Simulation summary

| Formula | Theory | Remark | Reaction energy (each species adsorbed separately) [eV] |
|---|---|---|---|
| SiHCl$_{3}$* → SiCl$_{3}$* + H* on Mo(111) | optB88-vdW//rev-vdW-DF2 | not checked against measurements | -2.39 |
| elementary step AlH(N(CH$_{3}$)$_{3}$)* → Al(N(CH$_{3}$)$_{3}$)* + H* over Ru(0001) | rev-vdW-DF2 | this method puts whole depositions too far uphill | -0.06 |